First-principles data

Hf3Ge2 (space group P4/mbm), Ti replacing Ge, 1 in 12; DFT-HSE06; electronic density of states near the Fermi level (within about 0.4 eV) 0.475 states/eV per atom
Sr2CuGa (space group R3m), (11-20) facet, 4.3 Å film; PET-MAD-S 1.6 (machine-learned potential); γ_surf 0.66 J/m^2
titanium trisulfide (TiS3), neutral Ti on the S site (3-fold site) in a sheet, 32-atom cell; HSE12s; valence band maximum below the vacuum level 5.20 eV
Ca4Ag4Bi3Sb (space group Pm); SevenNet-l3i5 (machine-learned potential); cell volume per atom 26.8 Å³ per atom
HfTiNbSn (space group P4mm), (110) facet, 7.4 Å film; DFT-r2SCAN; electronic density of states near the Fermi level (within about 0.2 eV) 0.894 states/eV per atom
PbCdSeTe (space group R3m), neutral Te on the Pb site, 28-atom cell, from the pure elements; DFT (LDA) (remark: doubtful: it includes the strain energy of another functional's geometry); defect formation enthalpy ΔH_f 2.35 eV
TaMoS4 (space group Pmma); PBEsol+DMFT; largest long-lived d-shell local moment in the paramagnetic state 0.156 Bohr magnetons; maximum instantaneous local moment of a d shell 1.745 Bohr magnetons; quasiparticle mass renormalisation 1.063
HfTaSSe3 (space group Pm), atomically thin sheet, 2 layers; TM (remark: doubtful); electron work function 4.98 eV
ThCo2P2 (space group P4/nmm), (100) surface, 4.0 Å film; DFT-PBEsol; electron work function 3.94 eV
BaLaFeO4 (space group I4mm), (100) facet, 9.4 Å film; DFT-r2SCAN; electron work function 2.61 eV
TiMnFeAl (space group F-43m), (110) surface, 6.2 Å film; GAM (remark: doubtful); magnetization M 0.98 μB/atom
Hf6PtTe2 (space group P31m), neutral Te on the Hf site (11-fold site), 27-atom cell; DFT-r2SCAN; average outward relaxation of the first-neighbor shell around the defect 0.026 Å; maximum displacement of a host atom from its unrelaxed position 0.358 Å